Computed values

With r²SCAN, we obtain for the (221) FeSi-type GeRu surface (remark: may be polar) a specific surface energy of 1.90 J m⁻².

With r²SCAN, we obtain for the neutral O vacancy in FeGe2NiO12Sr4 (#123) (O-rich) an E_form of 0.47 eV.

With HSE, we obtain for B2Fe3O6 (#58) a largest local moment of 3.49 μ_B, a μ_0M_s of 0.00 T and an energy by which FM order is favored over the best competing order of -13 meV per magnetic atom.

Calculations on Cd16Ge15N32Pb (#1) with r2SCANh yield a volume per atom of 13.2 Å³ per atom.

With r²SCAN, we obtain for MnCo4Al5 (P4/mmm) a net magnetic moment μ of 0.00 μ_B/atom.

Calculations on CdH4K2 (#62) with r²SCAN yield a bulk modulus K of 17 GPa.

With the study of a defect (r2SCAN, against HSE06's band edges, with one trapped carrier's self-interaction removed), we obtain for Li replacing Mg in ordered Mg0.75Zn0.25S (#215) a dopant formation energy at mid-gap of 0.19 eV.

With r²SCAN, we obtain for the (001) surface of TiPt2Cd (Pmmn) a specific surface energy of 1.33 J m⁻².

With r²SCAN, we obtain for the (14-50) Pt4Zr3 surface (#148) a specific surface energy of 1.59 J m⁻².

Calculations on ordered Ba0.25Sr0.75BeF4 (#81) with HSE yield a calculated bandgap of 9.95 eV.

With r²SCAN, we obtain for the (510) Hf3Ni4Si4 surface (#71) (non-spin-polarized) a work function φ of 4.27 eV.

In the lab, B4Y (P4/mbm) shows a density of 4.36 g/cm³ (tetragonal, theoretical density). With r²SCAN, we obtain for B4Y (#127) a crystal density of 4.33 g/cm³, a formation energy with respect to competing phases of -115 meV per atom, a cohesive energy per atom of 6.44 eV per atom and a density of states at the Fermi level of 0.10 per eV per atom.

With r²SCAN, we obtain for the (10-10) InNSc2 surface (#194) a specific surface energy of 1.21 J m⁻².

In experiments on Si3W5 (I4/mcm), the formation enthalpy is -170 kJ/mol. With r²SCAN, we obtain for Si3W5 (#129) a formation energy from the elements of -0.17 eV per atom.

With a learned potential, on a structure that the potential relaxed and DFT didn't, we obtain for Y2BiN (C2/c) a V_MLIP (MLIP-relaxed geometry, not DFT-relaxed) of 25.31 Å³ per atom, a MLFF formation energy E_form of the MLFF-optimised structure without DFT re-optimisation of -1.300 eV per atom and a machine-learned force field energy above the hull of competing phases (MLFF-optimised geometry, not optimised by DFT) of 202 meV per atom.

Calculations on KLa2Te3 (#71) with r2SCAN+rVV10 yield a bulk modulus K of 42 GPa.